According to SevenNet-0 (machine-learned potential), ZnPt6Mn (P4/mmm, #123) (remark: without LO-TO splitting) has a top optical phonon of 169 cm-1.
At the DFT (PBEsol) level, ZrHf2SiSe8 (P-42m, #111) (remark: without LO-TO splitting) shows a top optical phonon of 356 cm-1.
At the EAM (force field) level, TiCu2Al (P63/mmc) (remark: without LO-TO splitting) shows a top optical phonon of 287 cm-1.
At the MACE-MPA-0 (machine-learned potential) level, Ag4Zn2Sn2SOTe6 (Cm) (remark: without LO-TO splitting) shows a top optical phonon of 412 cm-1.
At the DFT (PBEsol) level, Co4AgRu5 (P4/mmm) (remark: without LO-TO splitting) shows a top optical phonon of 266 cm-1.
At the PET-OMAD-S (machine-learned potential) level, Pt3RuZr2Si4 (P-4m2, #115) (remark: without LO-TO splitting) shows a top optical phonon of 464 cm-1.
At the r2SCAN meta-GGA level, CuAgRb2Te2 (P-6m2, #187) (remark: without LO-TO splitting) shows a top optical phonon of 164 cm-1.
At the MACE-MPA-0 (machine-learned potential) level, ZnGa2SnO6 (R3) (remark: without LO-TO splitting) shows a top optical phonon of 625 cm-1.
At the PET-OMat-S (machine-learned potential) level, RuFeNb6 (Pm-3, #200) (remark: without LO-TO splitting) shows a top optical phonon of 294 cm-1.
At the PET-MAD-S 1.6 (machine-learned potential) level, AgCuSe (P63/mmc) (remark: without LO-TO splitting) shows a top optical phonon of 183 cm-1.
At the PET-OMat-S (machine-learned potential) level, CoMo2 (I4/mcm, #140) (remark: without LO-TO splitting) shows a top optical phonon of 342 cm-1.
According to DFT (PBEsol), ordered Sc0.75In0.25N (Pm-3m, #221) (+2% biaxial strain parallel to (001)) (remark: without LO-TO splitting) has a top optical phonon of 551 cm-1.
According to PET-OMat-S (machine-learned potential), Ni3PtFe2Cr2 (I4mm, #107) (remark: without LO-TO splitting) has a top optical phonon of 278 cm-1.
At the PET-OMat-S (machine-learned potential) level, SrCuSn2Ge (I4mm) (remark: without LO-TO splitting) shows a top optical phonon of 204 cm-1.
According to DFT (PBEsol), Al2Cu3Mn (P4/mmm, #123) (remark: not the ground state; without LO-TO splitting) has a top optical phonon of 304 cm-1.
At the DFT (PBEsol) level, TiAu2Zn (P4/mmm) (on the lattice of TiAu2Al) (remark: without LO-TO splitting) shows a top optical phonon of 219 cm-1.
According to PET-OMat-S (machine-learned potential), Al2NaAgTe4 (I-4, #82) (remark: without LO-TO splitting) has a top optical phonon of 307 cm-1.
At the rVV10 level, C8H8BrNO2 (P21, #4) (at 4 gigapascals) (remark: doubtful: the cell isn't fully relaxed; without LO-TO splitting) shows a top optical phonon of 3502 cm-1.
According to MACE-MPA-0 (machine-learned potential), Ga5RhU (P4/mmm, #123) (ε = +2.4% along [100], all other strain components zero) (remark: without LO-TO splitting) has a top optical phonon of 240 cm-1.
At the vdW-DF level, HgCd2S2Se (Imm2, #44) (remark: without LO-TO splitting) shows a top optical phonon of 257 cm-1.
According to DFT (PBEsol), Ni4PtRu2Mn (P4/mmm, #123) (remark: without LO-TO splitting) has a top optical phonon of 253 cm-1.
According to SevenNet-l3i5 (machine-learned potential), Mn3SO8 (P2, #3) (remark: not the ground state; without LO-TO splitting) has a top optical phonon of 795 cm-1.
According to PET-OMat-S (machine-learned potential), BiAgCa (P4/nmm, #129) (remark: without LO-TO splitting) has a top optical phonon of 152 cm-1.
According to PET-OMat-S (machine-learned potential), GaPt2Ni3 (Cmmm, #65) (remark: without LO-TO splitting) has a top optical phonon of 242 cm-1.
According to DFT (PBEsol), ReLaRb2N4 (I-4, #82) (remark: without LO-TO splitting) has a top optical phonon of 957 cm-1.
At the PET-MAD-S 1.6 (machine-learned potential) level, ordered Ba0.25Sr0.25Ca0.5ZnSi (C2/m, #12) (remark: without LO-TO splitting) shows a top optical phonon of 311 cm-1.
According to PET-OMAD-S (machine-learned potential), NaHSe (Cc) (remark: without LO-TO splitting) has a top optical phonon of 2257 cm-1.
At the PET-OMat-S (machine-learned potential) level, SrPtSn3 (I4mm) (remark: without LO-TO splitting) shows a top optical phonon of 174 cm-1.
According to DFT (PBEsol), MoMgN2 (P63/mmc, #194) (+1.5% biaxial strain parallel to (0001)) (remark: without LO-TO splitting) has a top optical phonon of 763 cm-1.
At the DFT (PBEsol) level, CsAgBr2Cl (I4/mmm) (remark: without LO-TO splitting) shows a top optical phonon of 277 cm-1.
At the PET-OMat-S (machine-learned potential) level, Co2Ag5S4Br (Imm2, #44) (remark: doubtful: it relaxed to a cell whose proportions differ from the given one's by over 8%; without LO-TO splitting) shows a top optical phonon of 277 cm-1.
According to PET-OMat-S (machine-learned potential), CuAu2Ta (P4/mmm, #123) (remark: without LO-TO splitting) has a top optical phonon of 174 cm-1.